First-principles data

Within DFT (r2SCAN), La$_{4}$FeRu$_{3}$As$_{4}$O$_{4}$ (#115) is found to have a La 5d projected DOS at the Fermi level (states/eV per La atom) of 0.044, a La 4f projected DOS at the Fermi level (states/eV per La atom) of 0.009, a Fe 3d projected DOS at the Fermi level (states/eV per Fe atom) of 0.26, a Ru 4d projected DOS at the Fermi level (states/eV per Ru atom) of 0.49, an As 4s projected DOS at the Fermi level (states/eV per As atom) of 0.002 and an As 4p projected DOS at the Fermi level (states/eV per As atom) of 0.081.
SrLaPd$_{4}$In$_{2}$ (#187) was studied in DFT (r2SCAN), where its optical absorption per unit volume of a small spherical particle in water between 400 and 700 nm equals 29 μm²/μm³ and its optical absorption per unit volume of a small spherical particle in water between 700 and 1350 nm equals 5.8 μm²/μm³.
Y4PdAg (F-43m) was studied in DFT (r2SCAN), where its interband contribution to ε$_{2}$ at 3 eV equals 7.4 and its interband contribution to ε$_{2}$ at 5 eV equals 6.1.
Within DFT (r2SCAN), Ra$_{2}$B$_{2}$O$_{5}$ (#2) is found to have an average electron effective mass of 0.44 m_0.